Calculations on As1 Au1 (Cmcm) (on the lattice of AuSb) with HSE06 hybrid DFT (remark: doubtful: it relaxed to a cell whose proportions differ from the given one's by over 8%) yield a density of states within about 0.2 eV of the Fermi level of 0.393 states/eV per atom and a mean Fermi velocity of 5.463 10⁵ m/s.